Computed values

formula; system; functional; remark; result
boron interstitial at the Σ5 (210)[001] symmetric tilt GB in RuAl (CsCl structure type); 1 solute atom per 1.19 nm²; RPBE; not checked against measurements; Rice-Wang change in the work of separation per solute atom (negative if embrittling) (solute left where the cleavage finds it) -0.21 eV
Ta-doped Σ9 (221)[11̄0] symmetric tilt grain boundary in bcc Mo; 1 solute atom per 0.89 nm²; DFT (PBEsol); only its sign in r2SCAN was checked against measurements; Rice-Wang change in the work of separation per solute atom (negative if embrittling) (solute left where the cleavage finds it) 0.34 eV
Zr in hcp Ru at the symmetric tilt grain boundary with boundary plane (101̄1) and rotation axis [12̄10]; 1 solute atom per 0.66 nm²; DFT (PBEsol); only its sign in r2SCAN was checked against measurements; Rice-Wang change in the work of separation per solute atom (negative if embrittling) (solute at its most stable site on either fracture surface) -1.08 eV
interstitial N at the (101) twin boundary in MnP-type NiSi; one solute atom per 1.01 nm²; DFT (PBEsol); "not checked against measurements; the fracture surfaces are metastable"; Rice-Wang change in the work of separation per solute atom (negative if embrittling) (solute at its most stable site on either fracture surface) -1.25 eV
Si_Cu at the metastable Σ5 (310)[001] STGB in θ-CuAl₂; 1 solute atom per 0.91 nm²; DFT (PBEsol); not checked against measurements; Rice-Wang change in the work of separation per solute atom (negative if embrittling) (solute at its most stable site on either fracture surface) -0.66 eV
Al substituting for Ni at the Σ5 (310)[001] symmetric tilt grain boundary in fluorite NiSi2; one solute atom per 0.92 nm²; RPBE; "not checked against measurements; the fracture surfaces are metastable; the cut leaves faces that lie above the crystal's plain ones"; Rice-Wang change in the work of separation per solute atom (negative if embrittling) (solute left where the cleavage finds it) -0.12 eV
interstitial boron at the coincidence-lattice interface between Si-terminated CoSi₂(111) and Si-terminated 3C-SiC(111); one solute per 1.10 nm² of interface, lattice-matched at 9:13 surface cells with a 13.9° twist, mismatch strain of 1.5% and 1.5% taken up by SiC; RPBE; "the same calculation in r2SCAN missed its lab check; an idealized interface, with no sites tried inside the SiC; includes a transfer of charge that parted faces wouldn't have"; Rice-Wang change in the work of separation per solute atom (negative if embrittling) (solute on the SiC fracture surface) -0.20 eV
Mg at the Σ17 (410)[001] symmetric tilt grain boundary in fcc Cu; one solute atom per 0.79 nm²; DFT (PBEsol); only its sign in r2SCAN was checked against measurements; Rice-Wang change in the work of separation per solute atom (negative if embrittling) (solute left where the cleavage finds it) 0.17 eV
Ti impurity at the Sigma 3 (111) symmetric tilt boundary about [11̄0] in bcc W; 1 solute atom per 0.70 nm²; r2SCAN meta-GGA; only its sign was checked against measurements; "Rice-Wang change in the work of separation per solute atom (negative if embrittling) (solute at its most stable site on either fracture surface) -0.55 eV; change in the work of separation per area (solute at its most stable site on either fracture surface) -0.13 J/m²"
O in hcp Ti at the symmetric tilt grain boundary with boundary plane (101̄2) and rotation axis [12̄10]; 1 solute atom per 0.81 nm²; r2SCAN meta-GGA; "only its sign was checked against measurements; the host has moments that may be an artifact"; "Rice-Wang change in the work of separation per solute atom (negative if embrittling) (solute at its most stable site on either fracture surface) 0.04 eV; change in the work of separation per area (solute at its most stable site on either fracture surface) 0.01 J/m²"
Cl substituting for Si at the (011) twin boundary in C54 TiSi2; one solute atom per 1.13 nm², with a the shortest axis and c the longest; RPBE; "not checked against measurements; the fracture surfaces are metastable"; Rice-Wang change in the work of separation per solute atom (negative if embrittling) (solute at its most stable site on either fracture surface) -3.97 eV
Si at the Σ9 (114)[1-10] symmetric tilt grain boundary in fcc Rh; one solute atom per 1.23 nm²; DFT (PBEsol); "only its sign in r2SCAN was checked against measurements; the fracture surfaces are metastable"; Rice-Wang change in the work of separation per solute atom (negative if embrittling) (solute left where the cleavage finds it) -0.49 eV